Crystal & Space group & Method & Mean atomic volume [Å³ per atom] \\
\hline
Pd$_{7}$In$_{5}$ & P2/m, monoclinic & DFT-r2SCAN & 17 \\
(ClO2)Sc4Ge4OF27 & P1 & r²SCAN+rVV10 & 14 \\
CuTaWO$_{7}$ & P-1, triclinic & r²SCAN+rVV10 & 12 \\
Mg5CBi2 & Cmc21 & r²SCAN+rVV10 & 22 \\
CrGe2 & I4/mcm & DFT-r2SCAN & 16 \\
K2Ba3Nb2Re2O13 & Amm2 & DFT-r2SCAN & 14 \\
Y2VMnC3 & C2/m & DFT-r2SCAN & 14 \\
BaZrSe2S & Pnma & r²SCAN+rVV10 & 26 \\